We ran DD-PBE0 on HSE06 geometries on a defect pair of an Al atom occupying a La lattice site and an O vacancy defect in hexagonal La2O3 (space group P-3m1) (charge -2, spin 1, on the O site with 4 La at a mean 2.39 Å, about C1 symmetry, nucleus: La with 7 O at 2.32 to 2.78 Å, 3.84 Å from the atom with the most spin) (remark: hardly checked against measurements for such a metal; the ground state is unsure; probably depends on the cell's size; the orbital term is left out, and may be large; the isotropic part lacks core polarization) and found that its isotropic hyperfine constant a_iso of ¹³⁹La is 18.5 MHz and its ¹³⁹La dipolar hyperfine term A_dip (A∥ = A_iso + 2A_dip) is -0.31 MHz.